Calculations on antimony diffusion by exchange with a vacancy in TiSi [No. 62] (on Si's site, paired with a vacancy of Si, axes b < c < a) with PBEsol on r²SCAN geometries (remark: not checked against measurements; activation energies built on it missed their lab check) yield a migration barrier (along [010]) of 3.98 eV, a upper bound on the migration barrier (in all three dimensions) of 4.03 eV and a top of the highest hop in which the guest moves (above the lowest guest-vacancy pair) of 0.48 eV.
With r²SCAN ΔSCF on r²SCAN+rVV10 geometries, we obtain for a surface Al atom (bonded to 3 O, and to N of the adsorbate; 2.2 Å below the adsorbate-free surface's top heavy atom) beside the adsorbed product of the step O-H* + SiH(NMe2)3 → O-SiH(NMe2)2* + HNMe2 on chlorinated α-Al2O3(0001) slab with a terminal Cl density of 5.1 nm⁻² and a bridging OH density of 5.1 nm⁻² (coverage 0.73 per nm²) (remark: its lab check passed, but had no case like this; its calibration, in a metal, may not carry over; the product may have lower forms) a core-level Al 2p3/2 binding energy (from the vacuum level of the adsorbate-free surface, calibrated to one measured line) of 81.28 eV.
With r²SCAN-D4/SMD//B3LYP-D4 with 12 explicit outer waters, we obtain for the aqueous equilibrium [Zr(H3SiO4)(OH)(H2O)6]²⁺ + H4SiO4 ⇌ [Zr(H3SiO4)2(H2O)6]²⁺ + H2O (ligand, in any protonation state: silicate) (remark: not checked against measurements, and ωB97M-V/SMD's mean absolute error on binding constants is 2.5 log units) a log10 of the equilibrium constant at 25 °C of 1.2.
Calculations on an extra La atom in amorphous Ta4N5 (relaxed from the largest voids, mean over sites) with PBEsol on r²SCAN geometries (remark: the same calculation in r2SCAN missed its lab check; a learned potential made the glass; other atoms move most in some hops; an estimate, as the glass settled further at some sites; single hops understate the barrier to diffusion) yield a solution energy at the easiest hop's saddle (against bulk La) of 0.82 eV.
Calculations on Ag/Ir(100) (single adatom) with transition-state theory on PBEsol with r²SCAN+rVV10's prefactor (remark: the same calculation in r2SCAN+rVV10 missed its lab check on barriers) yield a rate per path of hopping in the easiest direction (25 °C) of 2000 s⁻¹, a rate per path of hopping in the easiest direction (100 °C) of 130000 s⁻¹, a rate per path of hopping in the easiest direction (250 °C) of 1.6e+07 s⁻¹ and a rate per path of hopping in the easiest direction (400 °C) of 2.3e+08 s⁻¹.
Calculations on a freestanding (0001)-oriented film of wurtzite AlN (P63mc, 7 cation layers thick) (2×2 cell, with 3 × (OH⁻ added on the positive face and H⁺ added on the negative face), doped with 1 Ga for Al per 33 Å² cell, dopants in the outermost cation layer at the polarization's negative face) with r²SCAN+rVV10 (remark: not checked against measurements; sensitive to the arrangement of H) yield a change on doping in the vacuum-level step (polarization's positive face minus polarization's negative face) of -0.03 eV.
Calculations on an O atom (bonded to 3 Ga; 3.83 Å from the defect) at an O vacancy (charge 0; the missing O was bonded to 3 Ga; nearest metals Ga at 1.4 Å, Ga at 1.7 Å, Ga at 2.5 Å, Ga at 3.3 Å and Ga at 3.4 Å) in amorphous Ga2O3 with HSE06 on r²SCAN geometries (remark: such values missed their lab check; a learned potential made the glass) yield a quadrupole coupling C_Q of ¹⁷O of 4.84 MHz.
With HSE, we obtain for Ir on Zr's site in monoclinic ZrO2 [P21/c] (charge +3, spin 2, about C1 symmetry, nucleus: Ir with 6 O at 1.86 to 2.00 Å, part of the defect and with the most spin) a net spin on the atom (in its Voronoi cell) of 1.621 electrons, a net s spin on the atom (in its PAW sphere) of 0.086 electrons, a net p spin on the atom (in its PAW sphere) of 0.011 electrons and a net d spin on the atom (in its PAW sphere) of 1.635 electrons.